Calculated properties

OTi3Zn [Cmcm], neutral point defect V_Ti (site 1 of 2), supercell size: 30 atoms, reference: pure elements by r²SCAN → defect formation enthalpy ΔHf 2.4 eV
LaPdIn4 [Cmcm], (110) surface, 13.2 Å film by GGA-PBEsol → theoretical band gap 0.0 eV
MgYCu [Pbcm], Au substituting for Mg, 1 in 8 by r²SCAN → substitution energy -1.3 eV
Sc6MnGa5 [Immm], Zr substituting for Sc (next to 6 Ga, 2 Mn and 6 Sc), 1 in 12 by r²SCAN → DOS within ~0.4 eV of EF 0.358 states/eV per atom